DFT results

formula; symmetry; case; method; remark; result
Zn2Sc2(CN2)5; C2/m; -; r²SCAN+D4; -; enthalpy of formation -0.54 eV/atom
Cu3SbS3; R3c; -; r2SCAN; -; "shear modulus μ 20 GPa; elastic modulus (E) 51 GPa"
GaRhI6; F222; gap: HSE06, wavelength: 589, thickness: 500; r²SCAN+D4 with independent particles and HSE06's gap, where absorption reaches 1 per μm; by direct transitions alone, 0.35 eV above the indirect gap; E(α = 1 μm⁻¹) 2.06 eV
orthorhombic potassium thioantimonate; -; -; PBE; -; net magnetization 0.00 Bohr magnetons per atom